DFT results

Compound	Symmetry	Theory	Result
In1 Se2 Y1	R3m	r2SCAN+rVV10	root-mean-square displacement of Y along one axis at 298 K 0.108 Å; root-mean-square displacement of In along one axis at 298 K 0.222 Å; root-mean-square displacement of Se along one axis at 298 K 0.107 Å
Cr1 Ga1 O6 Sb1	P42nm	r2SCAN+U	root-mean-square displacement of Ga along one axis at 298 K 0.060 Å; root-mean-square displacement of Cr along one axis at 298 K 0.053 Å; root-mean-square displacement of Sb along one axis at 298 K 0.051 Å; root-mean-square displacement of O along one axis at 298 K 0.069 Å
In2 S8 Zn5	I-4m2	DFT-r2SCAN	root-mean-square displacement of Zn along one axis at 298 K 0.112 Å; root-mean-square displacement of In along one axis at 298 K 0.103 Å; root-mean-square displacement of S along one axis at 298 K 0.101 Å
Bi4 S9 Y2	P-3c1	r2SCAN+rVV10	root-mean-square displacement of Y along one axis at 298 K 0.103 Å; root-mean-square displacement of Bi along one axis at 298 K 0.114 Å; root-mean-square displacement of S along one axis at 298 K 0.115 Å
La2 S1 Te2	Cmc21	r2SCAN+rVV10	root-mean-square displacement of La along one axis at 298 K 0.101 Å; root-mean-square displacement of Te along one axis at 298 K 0.108 Å; root-mean-square displacement of S along one axis at 298 K 0.100 Å
Bi3 Cl1 O4	C2/c	DFT-r2SCAN	root-mean-square displacement of Bi along one axis at 298 K 0.099 Å; root-mean-square displacement of O along one axis at 298 K 0.123 Å; root-mean-square displacement of Cl along one axis at 298 K 0.165 Å
In3 S6 Y1	P21/m	DFT-r2SCAN	root-mean-square displacement of Y along one axis at 298 K 0.089 Å; root-mean-square displacement of In along one axis at 298 K 0.106 Å; root-mean-square displacement of S along one axis at 298 K 0.096 Å
barium indium oxide	C2/m	DFT-r2SCAN	root-mean-square displacement of Ba along one axis at 298 K 0.097 Å; root-mean-square displacement of In along one axis at 298 K 0.079 Å; root-mean-square displacement of O along one axis at 298 K 0.107 Å
Cu2NiGeO4	P2/m	r2SCAN+U	root-mean-square displacement of Cu along one axis at 298 K 0.099 Å; root-mean-square displacement of Ni along one axis at 298 K 0.065 Å; root-mean-square displacement of Ge along one axis at 298 K 0.058 Å; root-mean-square displacement of O along one axis at 298 K 0.068 Å
Ca1 Cu3 Ga2 O12 Sb2	Pn-3	DFT-r2SCAN	root-mean-square displacement of Ca along one axis at 298 K 0.085 Å; root-mean-square displacement of Cu along one axis at 298 K 0.066 Å; root-mean-square displacement of Ga along one axis at 298 K 0.058 Å; root-mean-square displacement of Sb along one axis at 298 K 0.049 Å; root-mean-square displacement of O along one axis at 298 K 0.073 Å
Bi1 Ir1 O6 Sc1	P-31c	DFT-r2SCAN	root-mean-square displacement of Bi along one axis at 298 K 0.088 Å; root-mean-square displacement of Sc along one axis at 298 K 0.081 Å; root-mean-square displacement of Ir along one axis at 298 K 0.065 Å; root-mean-square displacement of O along one axis at 298 K 0.093 Å
Sr5Ta4O15	P-3c1	DFT-r2SCAN	root-mean-square displacement of Sr along one axis at 298 K 0.085 Å; root-mean-square displacement of Ta along one axis at 298 K 0.056 Å; root-mean-square displacement of O along one axis at 298 K 0.091 Å
Al1 Co2 Fe1	P4/mmm	DFT-r2SCAN	root-mean-square displacement of Co along one axis at 298 K 0.059 Å; root-mean-square displacement of Fe along one axis at 298 K 0.057 Å; root-mean-square displacement of Al along one axis at 298 K 0.063 Å
F6 Ga1 Pd1	P-1	DFT-r2SCAN	root-mean-square displacement of Pd along one axis at 298 K 0.075 Å; root-mean-square displacement of Ga along one axis at 298 K 0.079 Å; root-mean-square displacement of F along one axis at 298 K 0.106 Å
La1 Mg2 P3 Zn1	P63/mmc	DFT-r2SCAN	root-mean-square displacement of La along one axis at 298 K 0.080 Å; root-mean-square displacement of Mg along one axis at 298 K 0.097 Å; root-mean-square displacement of Zn along one axis at 298 K 0.123 Å; root-mean-square displacement of P along one axis at 298 K 0.087 Å
B2 Ba1 Hf1 O6	R-3c	DFT-r2SCAN	root-mean-square displacement of Ba along one axis at 298 K 0.099 Å; root-mean-square displacement of Hf along one axis at 298 K 0.074 Å; root-mean-square displacement of B along one axis at 298 K 0.084 Å; root-mean-square displacement of O along one axis at 298 K 0.110 Å
Ba2ZnP2	Ibam	r2SCAN+rVV10	root-mean-square displacement of Ba along one axis at 298 K 0.110 Å; root-mean-square displacement of Zn along one axis at 298 K 0.107 Å; root-mean-square displacement of P along one axis at 298 K 0.103 Å
InGa7Sb8	F-43m	r2SCAN+rVV10	root-mean-square displacement of In along one axis at 298 K 0.116 Å; root-mean-square displacement of Ga along one axis at 298 K 0.110 Å; root-mean-square displacement of Sb along one axis at 298 K 0.102 Å
ordered Sr0.5Ca0.5F2	P4/mmm	DFT-r2SCAN	root-mean-square displacement of Sr along one axis at 298 K 0.079 Å; root-mean-square displacement of Ca along one axis at 298 K 0.084 Å; root-mean-square displacement of F along one axis at 298 K 0.099 Å
Mn1 O12 S3 Ti1	R3c	r2SCAN+U	root-mean-square displacement of Mn along one axis at 298 K 0.096 Å; root-mean-square displacement of Ti along one axis at 298 K 0.073 Å; root-mean-square displacement of S along one axis at 298 K 0.084 Å; root-mean-square displacement of O along one axis at 298 K 0.119 Å
Ca2 Co3 O8	P-1	r2SCAN+U	root-mean-square displacement of Ca along one axis at 298 K 0.075 Å; root-mean-square displacement of Co along one axis at 298 K 0.059 Å; root-mean-square displacement of O along one axis at 298 K 0.075 Å
Mn2 O14 P4 Sr1	P-1	r2SCAN+U	root-mean-square displacement of Sr along one axis at 298 K 0.106 Å; root-mean-square displacement of Mn along one axis at 298 K 0.072 Å; root-mean-square displacement of P along one axis at 298 K 0.073 Å; root-mean-square displacement of O along one axis at 298 K 0.100 Å
Ca2PdO4	Pbam	DFT-r2SCAN	root-mean-square displacement of Ca along one axis at 298 K 0.076 Å; root-mean-square displacement of Pd along one axis at 298 K 0.055 Å; root-mean-square displacement of O along one axis at 298 K 0.075 Å
chalcopyrite-type zinc silicon diphosphide	-	DFT-r2SCAN	root-mean-square displacement of Zn along one axis at 298 K 0.091 Å; root-mean-square displacement of Si along one axis at 298 K 0.075 Å; root-mean-square displacement of P along one axis at 298 K 0.077 Å
PrSbO4	P21/c	DFT-r2SCAN	root-mean-square displacement of Pr along one axis at 298 K 0.072 Å; root-mean-square displacement of Sb along one axis at 298 K 0.056 Å; root-mean-square displacement of O along one axis at 298 K 0.084 Å
C7H7CoNO6	C2/c	r2SCAN+rVV10	root-mean-square displacement of N along one axis at 298 K 0.117 Å; root-mean-square displacement of H along one axis at 298 K 0.181 Å; root-mean-square displacement of Co along one axis at 298 K 0.109 Å; root-mean-square displacement of C along one axis at 298 K 0.117 Å; root-mean-square displacement of O along one axis at 298 K 0.144 Å
vanadyl selenite	P21/c	r2SCAN+U	root-mean-square displacement of V along one axis at 298 K 0.081 Å; root-mean-square displacement of Se along one axis at 298 K 0.081 Å; root-mean-square displacement of O along one axis at 298 K 0.106 Å
magnesium aluminium oxide	Cmcm	DFT-r2SCAN	root-mean-square displacement of Mg along one axis at 298 K 0.077 Å; root-mean-square displacement of Al along one axis at 298 K 0.056 Å; root-mean-square displacement of O along one axis at 298 K 0.061 Å
Ga2 O7 Si1 Sr2	P21	DFT-r2SCAN	root-mean-square displacement of Sr along one axis at 298 K 0.088 Å; root-mean-square displacement of Ga along one axis at 298 K 0.073 Å; root-mean-square displacement of Si along one axis at 298 K 0.070 Å; root-mean-square displacement of O along one axis at 298 K 0.094 Å
tungsten sulfide selenide	P-6m2	r2SCAN+rVV10	root-mean-square displacement of W along one axis at 298 K 0.063 Å; root-mean-square displacement of Se along one axis at 298 K 0.072 Å; root-mean-square displacement of S along one axis at 298 K 0.074 Å
Ca5 P6 Sn2	Pbam	DFT-r2SCAN	root-mean-square displacement of Ca along one axis at 298 K 0.104 Å; root-mean-square displacement of Sn along one axis at 298 K 0.088 Å; root-mean-square displacement of P along one axis at 298 K 0.096 Å
LaCu2Si2	I4/mmm	DFT-r2SCAN	root-mean-square displacement of La along one axis at 298 K 0.068 Å; root-mean-square displacement of Cu along one axis at 298 K 0.091 Å; root-mean-square displacement of Si along one axis at 298 K 0.076 Å